First-principles data

partially Br-substituted Ge(100)-(2×1):H (one H per dimer atom, 3.1 H nm⁻² exchanged for Br), 1.28 nm² cell by r2SCAN+rVV10 -> mean Bader charge per added bromine atom bonded to 1 Ge -0.46 e, mean Br-Ge bond length for added Br bonded to 1 Ge 2.331 angstrom
initially bare Si(111), with adatoms and rest atoms (2×2), after adsorbing 3.9 Br per nm², 1.53 nm² cell by r2SCAN+rVV10 -> mean Bader charge per added bromine atom bonded to 1 Si -0.68 e, mean Br-Si bond length for added Br bonded to 1 Si 2.239 angstrom
hydroxylated m-ZrO<sub>2</sub>(001) (7.5 bridging OH nm⁻²) after exchange of 1.9 OH nm⁻² for Br, 1.07 nm² cell by r2SCAN+rVV10 -> mean Bader charge per added bromine atom bonded to 2 Zr -0.66 e, mean Br-Zr bond length for added Br bonded to 2 Zr 2.899 angstrom
initially bare GaAs(110), after adsorbing 2.2 HBr per nm², 1.35 nm² cell by r2SCAN+rVV10 -> mean Bader charge per added hydrogen atom bonded to 1 As -0.16 e, mean H-As bond length for added H bonded to 1 As 1.505 angstrom